Computed values

Q: What does rev-vdW-DF2 give for H₂* on Rh(111)?
A: The minimum adsorbate–surface H–Rh distance is 1.67 angstrom and the internal H-H bond length of the adsorbate is 0.95 angstrom.